DFT results

formula & case & functional & In–O distance to the leaving group [Å] & new-bond length d(In–Cl) [Å] & angle between the newly formed bond and the leaving-group bond [degrees] \\
\hline
the second intermediate in the aqueous cleavage of the In-O bond of In(OH)2(H2O)-OSi(OH)3 (a cluster model of a silicate of In) by HCl & 3 further explicit waters, etchant at 1 mol/L, its parts already together, a path on which the metal first binds the new group; at this point: with the bond whole and a new group other than water on the metal & B3LYP-D4/C-PCM & 2.351 & 2.487 & 95 \\